| Compound | Symmetry | Case | Method | Result |
|---|---|---|---|---|
| orthorhombic BaVS3(010) | - | film 5.7 angstroms in thickness | PBEsol+DMFT | maximum long-time d-shell magnetic moment in the paramagnetic phase 0.779 μB; maximum short-time (τ = 0) d-shell moment 1.833 μB; quasiparticle mass renormalisation 1.802 |
| CaPd7 | No. 225 | - | PBEsol+DMFT | maximum long-time d-shell magnetic moment in the paramagnetic phase 0.079 μB; maximum short-time (τ = 0) d-shell moment 0.689 μB |